Simulation summary

Within LDA+SOC, Ni2PdIn (P4/mmm) (on the lattice of Ni2AuIn) is found to have a magnetic moment of 0.00 μB per atom.